Calculated properties

We ran r2SCAN on AgIn$_{6}$La in Cmmm, orthorhombic and found that its mean atoms-in-molecules (AIM) basin volume for La is 23.9 Å³, its mean atoms-in-molecules (AIM) basin volume for Ag is 23.9 Å³ and its mean atoms-in-molecules (AIM) basin volume for In is 26.5 Å³.

We ran r2SCAN on Co$_{4}$Hf$_{2}$P$_{3}$ in P-62m, hexagonal and found that its DOS(E$_{F}$) is 0.36 per eV per atom.

We ran r2SCAN on InIr$_{6}$Zr$_{5}$ in Immm, orthorhombic and found that its main component V$_{zz}$ of the EFG tensor at In is 4.89 ×10²¹ V/m², its electric field gradient asymmetry η at the indium nucleus is 0.68, its abs(C$_{Q}$) for In is 91.3 MHz and its maximum indium nuclear quadrupole resonance (NQR) frequency is 14.6 MHz.

When AlCr$_{5}$V$_{4}$ in P4/mmm, tetragonal is calculated with r2SCAN, the formation enthalpy is -0.02 eV per atom.

We ran r²SCAN+rVV10 on Sr4AlSb4 in P42/nmc and found that its nearest-neighbour Al–Sb distance is 2.68 Å and its nearest-neighbour Sr–Al distance is 3.28 Å.

We ran r²SCAN+rVV10 on SmAg(C2O4)(SO4)·2H2O in P21/c and found that its hole effective mass along a direction 12° from [101] is 1.6 m_e, its hole effective mass along a direction 5° from [10−1] is 3.0 m_e and its m*$_{h}$,b is 32 m_e.

We ran r²SCAN+rVV10 on LaSTe$_{2}$ in Cmcm, orthorhombic and found that its C$_{44}$ is 16.0 GPa, its C$_{55}$ is 56.0 GPa and its C$_{66}$ is 15.8 GPa.

We ran r²SCAN+rVV10 on BiPtTe in Pmn2$_{1}$, orthorhombic and found that its number of electrons in occupied 6s states per Bi atom is 1.9, its normalized first moment of the occupied Bi 6s projected density of states about E$_{F}$ is -11.32 eV, its number of electrons in occupied 6p states per Bi atom is 3.0, its normalized first moment of the occupied Bi 6p projected density of states about E$_{F}$ is -3.68 eV, its number of electrons in occupied 5d states per Pt atom is 9.0 and its normalized first moment of the occupied Pt 5d projected density of states about E$_{F}$ is -3.85 eV.

When AcNpO$_{6}$Rb$_{2}$ in Fm-3m, cubic is calculated with r2SCAN, the energy above the convex hull is 14 meV atom⁻¹, the energy of cohesion is 5.45 eV per atom, the ρ$_{calc}$ is 6.69 g/cm³ and the ΔH$_{f}$ (incl. SOC) is -2.848 eV per atom.

When As$_{3}$BaRb in C2/m, monoclinic is calculated with HSE06, the computed energy band gap is 0.97 eV.

When AlPO4 in P21 is calculated with r2SCAN, the main component V$_{zz}$ of the EFG tensor at Al is 0.27 ×10²¹ V/m², the electric field gradient asymmetry η at the aluminum nucleus is 0.70, the abs(C$_{Q}$) for Al is 0.972 MHz, the maximum aluminum nuclear quadrupole resonance (NQR) frequency is 0.270 MHz, the main component V$_{zz}$ of the EFG tensor at P is 0.45 ×10²¹ V/m² and the electric field gradient asymmetry η at the phosphorus nucleus is 0.22.

We ran r2SCAN on Mn3Pt12Si in P4/mmm and found that its shortest Pt–Pt bond length is 2.72 Å, its nearest-neighbour Pt–Si distance is 2.72 Å and its nearest-neighbour Mn–Pt distance is 2.75 Å.

We ran r²SCAN+U on Co3(AsO4)2 in I-4 and found that its mean atoms-in-molecules (AIM) basin volume for Co is 9.3 Å³, its mean atoms-in-molecules (AIM) basin volume for As is 7.6 Å³ and its mean atoms-in-molecules (AIM) basin volume for O is 13.0 Å³.

We ran r2SCAN on CaH4As2O8 in P-1 and found that its average Ca Bader charge is 1.69 e, its average H Bader charge is 0.65 e, its average As Bader charge is 2.83 e and its average O Bader charge is -1.25 e.

We ran r2SCAN on AuCu$_{2}$Pt$_{3}$ in P-3m1, trigonal and found that its number of electrons in occupied 5d states per Pt atom is 9.1, its normalized first moment of the occupied Pt 5d projected density of states about E$_{F}$ is -3.21 eV, its number of electrons in occupied 3d states per Cu atom is 9.8, its normalized first moment of the occupied Cu 3d projected density of states about E$_{F}$ is -2.25 eV, its number of electrons in occupied 5d states per Au atom is 9.7 and its normalized first moment of the occupied Au 5d projected density of states about E$_{F}$ is -4.35 eV.

When CaMnO$_{24}$Sr$_{7}$Ti$_{7}$ in R3m, rhombohedral is calculated with r²SCAN+U, the hydrostatic pressure coefficient of the energy gap is 35.5 meV/GPa, the computed ∂E$_{g}$/∂(ln V) is -6.39 eV, the logarithmic derivative of the magnetic moment with respect to volume is 0.44 and the bulk modulus of elasticity is 180 GPa.